BaV3O8 in P21/m; HSE06; calculated energy gap: 2.98 eV